DFT results

a free-standing (001) film of 6 cation layers cut from antipolar orthorhombic (Pbca) ZrO2, indexed on a 10.1 × 5.3 × 5.1 Å cell, bare, doped with 2 Al for Zr and 1 O vacancy per 53 Å² cell, dopants in the second cation layer | r2SCAN on r2SCAN+rVV10 geometries (remark: the same calculation in r2SCAN+rVV10 missed its lab check; includes a lasting rearrangement of the host; the doped film is only metastable with the dopants in the middle; includes a rearrangement of a face with the dopants in the middle) | energy of segregation from the centre of the film (negative if exothermic) -0.710 eV per Al